Calculated properties

compound & method & remark & conduction band offset (top layer relative to the bottom layer) [eV] \\
\hline
phosphorene on PtTeS & r²SCAN+rVV10 with HSE06 band edges & unreliable, as it has next to no gap & 1.16 \\
phosphorene on Mo0.5W0.5S2 & r²SCAN+rVV10 with HSE06 band edges & - & 0.155 \\
2D heterostructure bismuth triiodide/gallium germanium telluride & r²SCAN+rVV10 with HSE06 band edges & - & -0.912 \\
2D heterostructure lead iodide/In2Se3-oct & r²SCAN+rVV10 with HSE06 band edges & - & 1.10 \\
2D heterostructure zirconium triselenide/palladium disulfide & r²SCAN+rVV10 with HSE06 band edges & - & -0.619 \\
2D heterostructure CH/BiBrTe & r²SCAN+rVV10 with HSE06 band edges & - & 3.42 \\
2D heterostructure molybdenum disulfide/MoSTe & r²SCAN+rVV10 with HSE06 band edges & - & -0.806 \\
2D heterostructure indium oxychloride/copper tungsten sulfide & r²SCAN+rVV10 with HSE06 band edges & - & -0.582 \\
2D heterostructure PtSeS/PtTeSe & r²SCAN+rVV10 with HSE06 band edges & - & 0.00124 \\
2D heterostructure bismuth oxychloride/molybdenum ditelluride & r²SCAN+rVV10 with HSE06 band edges & - & -0.950 \\
2D heterostructure PtTeS/WSeTe & r²SCAN+rVV10 with HSE06 band edges & unreliable, as it has next to no gap & -1.58 \\
2D heterostructure MoTeSe/indium monoselenide & r²SCAN+rVV10 with HSE06 band edges & - & -0.126 \\